Calculated properties

## Hf3TiAs4 (P3m1), (11-20) surface, 3.7 Å film
DFT (r2SCAN) results
remark: doubtful
mean density of states in a window of roughly ±0.2 eV centred on EF: 0.535 states/eV per atom

## Nb2Si (#140), (101) surface plane, film thickness 7.8 Å
DFT-PBEsol results
mean density of states in a window of roughly ±0.2 eV centred on EF: 0.895 states/eV per atom

## Pd3Cu7 (C2/m), (100) surface, 12.9 Å film
DFT (r2SCAN) results
mean density of states in a window of roughly ±0.2 eV centred on EF: 0.288 states/eV per atom

## Ti2Pt (I4/mmm)
hybrid DFT (HSE06) results
mean density of states in a window of roughly ±0.2 eV centred on EF: 0.429 states/eV per atom
avg. Fermi velocity vF: 6.546 10⁵ m/s

## Nb2CrFe3 (P63/mmc), (10-10) surface, 8.3 Å film
DFT-PBEsol results
mean density of states in a window of roughly ±0.2 eV centred on EF: 1.522 states/eV per atom
near-EF spin polarization: -14.69 %
maximum local spin moment: 1.876 μB

## MgPd3Au3 (#176), (10-10) surface plane, film thickness 12.8 Å
hybrid DFT (HSE06) results
mean density of states in a window of roughly ±0.2 eV centred on EF: 0.196 states/eV per atom

## CaNi4Sb2 (#136), (100) surface plane, film thickness 11.3 Å
DFT (LDA) results
mean density of states in a window of roughly ±0.2 eV centred on EF: 0.887 states/eV per atom

## Sc4Ir3Ag (R-3m), (11-20) surface, 6.8 Å film
DFT-PBEsol results
mean density of states in a window of roughly ±0.2 eV centred on EF: 0.656 states/eV per atom